PBEsol ΔSCF on HSE06 geometries gives a Ga atom (bonded to 5 O at 1.83 to 2.11 Å; 2.2 Å from the defect's centre; 2.5 Å into the amorphous InGa3Zn2O8 from the interface) at an O vacancy (charge +2; 2.5 Å into the amorphous InGa3Zn2O8 from the interface) in a stack of non-crystalline HfO₂ layer over a non-crystalline InGa₃Zn₂O₈ underlayer (remark: atoms' shifts narrowly missed their lab check; one small model of the interface; includes a wider rearrangement of the stack) a core-level Ga 2p binding-energy shift (relative to the same atom without the defect) of 0.73 eV, an initial-state part of the Ga 2p shift (relative to the same atom without the defect) of 0.81 eV and a final-state (screening) part of the Ga 2p shift (relative to the same atom without the defect) of -0.08 eV.
HSE06 gives an Os-for-Si substitution (Os_{Si}) in beta-trisilicon tetranitride (ground-state structure at each charge state q) (remark: not checked against measurements) a transition level above valence band (+1/0) of 1.52 eV, a pressure coefficient of the transition level's height above the valence band (+1/0) of 0 meV/GPa and a pressure coefficient of the transition level's depth below the conduction band (+1/0) of 13 meV/GPa.
CCSD(T)//ωB97X-D3(BJ) gives electron-impact ion-pair formation from gas-phase CFCl₂Br giving CFCl₂⁺ and Br⁻ (remark: not checked against measurements) a thermochemical threshold energy at 0 K of 7.46 eV.
DD-r²SCAN predicts that Pd on Al's site in alpha-Al2O3 (R-3c) (in its lowest form at each charge) (remark: the supercell may bias an open shell's anisotropy; not checked against measurements) has a slope of the formation energy with tensile biaxial strain in the (001) plane (charge 0) of -199 meV/%, a slope of the formation energy with tensile strain under uniaxial stress along [100] (charge 0, minimum over orientations) of -101 meV/% and a slope of the formation energy with tensile strain under uniaxial stress along [100] (charge 0, maximum over orientations) of -42 meV/%.
B2GP-PLYP-D3(BJ)//ωB97X-D3(BJ) predicts that the gas-phase dissociative ionization e⁻ + MoCp(NO) → Mo(NO) + Cp⁺ + 2 e⁻ (remark: not checked against measurements; a ground state's spin is unsure) has a thermochemical threshold energy at 0 K of 12.00 eV.
LC-ωPBE-D3(BJ)/SMD//B3LYP-D4 predicts that the rupture of the Si–N bond of Si(NHSiH₃)₂(OH)-NHSiH₃ (a molecular model of silicon nitride) by the OH⁻ anion together with the N(CH₃)₄⁺ cation in water (1 M pre-complexed etchant, +3 explicit H2O, associative route, alternative to the lowest route found) (remark: this method missed its lab check; ωB97M-V's Si-N barriers are far below those from measured etch rates) has a Gibbs energy barrier at 25 °C (largest rise from the reactants or any minimum reached first) of 60.8 kJ/mol.
HSE06 predicts that wurtzite ZnO with Be on 16.7% of the cation sites (stress-free, one quasi-random Zn40Be8O48 cell, single domain) (remark: not checked against measurements) has a piezoelectric constant e33 of 1.02 C/m², a piezoelectric constant e31 of -0.52 C/m², a piezoelectric constant e15 of -0.38 C/m² and a piezoelectric constant e31,f of a clamped film of -0.98 C/m².
LAK on r²SCAN geometries predicts that an O atom (bonded to 3 In and 1 Ga; 3.30 Å from the defect) at interstitial H (charge -1; as a hydroxyl; nearest metals Zn at 2.2 Å, Ga at 2.4 Å, Ga at 2.6 Å, In at 2.7 Å and Ga at 3.1 Å) in InGaZnO₄ (amorphous) (remark: such values missed their lab check; a learned potential made the glass; the structure isn't a minimum in HSE06; metals trap two of the electrons, and in HSE06 such forms are almost never as stable as charge +1; includes a lasting rearrangement of the glass) has a quadrupole coupling C_Q of ¹⁷O of 2.36 MHz.
r2SCAN predicts that an O atom (bonded to 4 Ga; 2.41 Å from the defect) at interstitial H (charge +1; as a hydroxyl; nearest metals Ga at 2.3 Å, Ga at 2.4 Å, Ga at 2.5 Å, Ga at 2.7 Å and Ga at 3.1 Å) in Ga₂O₃ (amorphous) (remark: such values missed their lab check; a learned potential made the glass; the sign means little, as η is near 1) has a quadrupole coupling C_Q of ¹⁷O of -1.92 MHz and a field-gradient asymmetry η of 0.99.
ωB97M-V//ωB97X-D3(BJ) predicts that gaseous SiCpMe (name: (cyclopentadienyl)(methyl)silicon) has a ground-state spin multiplicity of 1.
PBEsol predicts that S substituting for Co at the coincidence interface of B20 CoSi(001) with Ta-terminated WC-type TaN(0001) (1 solute per 1.54 nm², 8:21 surface unit cell match, twist angle 0°, TaN strain -0.5% and -1.5%) (remark: not checked against measurements; an idealized interface, with no sites tried inside the TaN; the interface was relaxed in a higher electronic state; the solute relaxes over 1 Å off that site) has a segregation energy from a substitutional site in bulk CoSi (negative if bound) (most stable site) of -3.25 eV.
ωB97M-V//r²SCAN+rVV10 predicts that the reaction O-H* + AlEt3 → O-AlEt2* + C2H6 (first ligand exchange) on amorphous HfO₂ surface with an OH density of 6.7 nm⁻² (slab model with a 1.19 nm² lateral cell) (remark: not checked against measurements; one patch of a glass that a learned potential made) has an adsorption energy before reaction (negative if bound) of -2.00 eV, a reaction energy (from the separated reactants to the separated products) of -3.23 eV, a reaction energy (from the separated reactants to the separated products, at the best site found) of -3.52 eV, a reaction energy (from the separated reactants to the adsorbed products, before desorption) of -3.57 eV and a desorption energy of the gaseous product of 0.35 eV.
CCSD(T)//ωB97X-D3(BJ) predicts that the gas-phase dissociative electron attachment e⁻ + Al(nPr)Cl → AlCl + nPr⁻ (remark: not checked against measurements) has a thermochemical threshold energy at 0 K of 1.27 eV.
optB86b-vdW on r²SCAN geometries gives solute Ru atoms in cobalt disilicide (Fm3̄m) (chemical potentials bounded by the elemental phases or spontaneous vacancy formation, competing compounds not considered) (remark: not checked against measurements) an equilibrium activation energy of diffusion as an interstitial, from its most stable site (Co-rich) of 2.56 eV and an equilibrium activation energy of diffusion as an interstitial, from its most stable site (Si-rich) of 2.65 eV.
PBE0-D3(BJ)//ωB97X-D3(BJ) gives gaseous PtO (name: platinum monoxide) (remark: the singlet is spin-contaminated, so the true gap is probably about twice this) an electronic energy of the singlet relative to the triplet of 0.33 eV.
optB88-vdW//rev-vdW-DF2 gives the rhodium (211) surface with adsorbed SiH (slab area 1.07 × 10⁻¹⁴ cm² per cell) a mean formation energy per adsorbate (15.0 per nm², against SiH4(g) and H2(g)) of -1.21 eV.